DFT results

1. amorphous InGaZnO_x (In/Ga/Zn molar ratio 2/1/1), O atom (bonded to 1 In, 1 Ga and 1 Zn; 3.79 Å from the defect) at interstitial H (charge -1; as H on metal; nearest metals Ga at 1.8 Å, In at 2.0 Å, Zn at 2.5 Å, In at 3.1 Å and Ga at 3.2 Å): LAK on r2SCAN geometries (remark: such values missed their lab check; a learned potential made the glass; usually not the lowest form at this charge) quadrupole coupling C_Q of ¹⁷O 4.51 MHz